1. amorphous In-Ga-Zn oxide (In:Ga:Zn = 1:3:2), O atom (bonded to 1 In, 1 Ga and 2 Zn; 3.59 Å from the defect) at an O vacancy (charge 0; the missing O was bonded to 2 Ga and 2 Zn; nearest metals Zn at 1.5 Å, Ga at 1.5 Å, Zn at 2.3 Å, Ga at 2.3 Å and Ga at 3.5 Å): r²SCAN (remark: such values missed their lab check; a learned potential made the glass) oxygen-17 quadrupolar coupling C_Q 3.98 MHz, η (EFG) 0.42
2. a-InGaZnO4 model prepared by cooling at 3 K/ps, O atom (neighbours Zn at 1.90 Å (which has 5 O), Zn at 2.00 Å (4 O), In at 2.13 Å (5 O); 2.42 Å from the defect) at an O vacancy with one H 2.4 Å away (charge -1; as H on metal; the missing O was bonded to 2 Ga and 1 Zn; the metals nearest to the vacant site are Zn at 1.4 Å, Ga at 1.4 Å, Ga at 2.0 Å, Zn at 3.4 Å and Zn at 3.7 Å): LAK on r²SCAN geometries (remark: such values missed their lab check; a learned potential made the glass; it may ionize in a larger cell; metals trap two of the electrons, and in HSE06 such forms are almost never as stable as charge +1) oxygen-17 quadrupolar coupling C_Q -2.40 MHz, η (EFG) 0.07
3. amorphous In-Ga-Zn oxide (In:Ga:Zn = 2:3:1), O atom (bonded to 3 In and 1 Zn; to 3 In without the defect; 3.28 Å from the defect) at interstitial H (charge +1; as a hydroxyl; nearest metals Ga at 2.5 Å, In at 2.6 Å, Zn at 2.7 Å, In at 2.8 Å and Ga at 2.8 Å): LAK on r²SCAN geometries (remark: such values missed their lab check; a learned potential made the glass) oxygen-17 quadrupolar coupling C_Q 1.27 MHz
4. amorphous In-Ga-O with In:Ga = 3:1, O atom (bonded to 3 In and 1 Ga; 3.09 Å from the defect) at an O vacancy (charge 0; the missing O was bonded to 2 In and 2 Ga; nearest metals Ga at 1.7 Å, In at 2.3 Å, Ga at 2.4 Å, In at 2.5 Å and Ga at 3.5 Å): LAK on r²SCAN geometries (remark: such values missed their lab check; a learned potential made the glass; the structure isn't a minimum in HSE06; it may ionize in a larger cell) oxygen-17 quadrupolar coupling C_Q 2.78 MHz
5. amorphous Ga-Zn-O with Ga:Zn = 5:1, O atom (bonded to 3 Ga; 3.01 Å from the defect) at an O vacancy holding one H (charge +1; as H on metal; the missing O was bonded to 3 Ga; nearest metals Ga at 1.8 Å, Ga at 2.3 Å, Ga at 3.1 Å, Zn at 3.1 Å and Ga at 3.5 Å): LAK on r²SCAN geometries (remark: such values missed their lab check; a learned potential made the glass) oxygen-17 quadrupolar coupling C_Q 5.05 MHz
6. amorphous In-Ga-Zn oxide (In:Ga:Zn = 1:3:6), O atom (bonded to 2 Ga and 2 Zn; 3.17 Å from the defect) at an O vacancy holding one H (charge +1; as H on metal; the missing O was bonded to 2 Ga and 1 Zn; nearest metals Ga at 1.8 Å, Ga at 1.8 Å, Zn at 2.6 Å, Zn at 3.2 Å and Ga at 3.4 Å): LAK on r²SCAN geometries (remark: such values missed their lab check; a learned potential made the glass) oxygen-17 quadrupolar coupling C_Q 2.16 MHz
7. amorphous Ga-Zn-O with Ga:Zn = 1:2, O atom (bonded to 1 Ga and 3 Zn; 3.04 Å from the defect) at interstitial H (charge +1; as a hydroxyl; nearest metals Ga at 2.4 Å, Zn at 2.5 Å, Zn at 2.6 Å, Zn at 2.8 Å and Ga at 2.9 Å): r²SCAN (remark: such values missed their lab check; a learned potential made the glass; includes a lasting rearrangement of the glass; the sign means little, as η is near 1) oxygen-17 quadrupolar coupling C_Q -2.28 MHz, η (EFG) 0.97
8. amorphous In-Zn-O with In:Zn = 1:3, O atom (bonded to 2 In and 1 Zn; 3.20 Å from the defect) at an O vacancy (charge +2; the missing O was bonded to 4 Zn; nearest metals Zn at 1.9 Å, Zn at 2.1 Å, Zn at 2.4 Å, Zn at 2.9 Å and Zn at 2.9 Å): HSE06 on r²SCAN geometries (remark: such values missed their lab check; a learned potential made the glass) oxygen-17 quadrupolar coupling C_Q 5.39 MHz